DFT results

α-cristobalite SiO2(101) with 4.9 single silanols per nm², band of the Si-O stretch of OH bonded to Si (the lower in wavenumber of 2 such; 2 modes per cell) at the reacting site after the step O-H* + Mo(NMe2)4 → O-Mo(NMe2)3* + HNMe2, 1.6 nm² cell
functional: PBEsol
remark: not checked against measurements; the product may have lower forms; rough, from few k-points
IIR per cell (in-plane, x + y): 240 km/mol